Calculated properties

* Bi2 Pd4 Sb2 Zr3 (No. 121): r2SCAN band gap pressure coefficient 12.1 meV/GPa, theoretical bandgap volume deformation potential α_V -1.28 eV, theoretical volume deformation potential of the minimum direct band gap -1.01 eV, bulk modulus B 106 GPa
* Ti4VIr3 (I4/mmm): r2SCAN bulk modulus B 220 GPa
* Ag1 Cl4 Pb1 Rb1 (No. 11): r²SCAN+rVV10 volume per atom 28 A^3/atom
* Ca1 Cu3 S3 (No. 148): r2SCAN Re(ε) at 633 nm 4.7, dielectric loss factor ε″ at 633 nm wavelength 0.98
* Mg2IrCu (Fm-3m): r2SCAN density of states at the Fermi level 0.33 per eV per atom
* C1 In1 Ti2 Zr1 (No. 123): r2SCAN mean Bader charge on zirconium atoms 1.40 e, mean Bader charge on titanium atoms 1.25 e, mean Bader charge on indium atoms -1.53 e, mean Bader charge on carbon atoms -2.36 e
* Ba1 Pt2 Sb1 Sn1 (No. 11): r2SCAN occupation n_5p per Ba atom 6.0, barycentre of the filled part of the Ba 5p band referenced to the Fermi energy -13.63 eV, occupation n_5d per Pt atom 9.2, barycentre of the filled part of the Pt 5d band referenced to the Fermi energy -3.41 eV, occupation n_5s per Sn atom 1.6, barycentre of the filled part of the Sn 5s band referenced to the Fermi energy -7.71 eV
* Ir1 Ti4 Zn1 (No. 12): r2SCAN interband contribution to ε_2 at 3 eV 14, interband contribution to ε_2 at 5 eV 9.8
* NbS (I41md): r2SCAN ω_p 4.88 eV, root-mean-square Fermi velocity 5.24 ×10⁵ m/s, ρλ 11.3 ×10⁻¹⁶ Ω m², plasma frequency along the direction where it is lowest 3.88 eV, largest principal plasma frequency 5.31 eV, electrical resistivity times electron mean free path (ρ·λ) for transport along the best axis 9.69 ×10⁻¹⁶ Ω m²
* Cd1 Cs1 H4 Rb1 (No. 63): r2SCAN m_h* (∥ c) 1.0 m_e, effective mass of holes in the a direction 1.9 m_e, b-axis hole effective mass 2.2 m_e
* Fe1 Mn1 Zr2 (No. 123): r2SCAN CIE L* 74, CIELAB a* 1, CIELAB b* -1, chroma (C*_ab) 2
* Y4Ru2Au (R-3m): r2SCAN ω_p 3.18 eV, root-mean-square Fermi velocity 4.16 ×10⁵ m/s, ρλ 21.0 ×10⁻¹⁶ Ω m², plasma frequency along the direction where it is lowest 2.92 eV, largest principal plasma frequency 3.30 eV, electrical resistivity times electron mean free path (ρ·λ) for transport along the best axis 19.8 ×10⁻¹⁶ Ω m²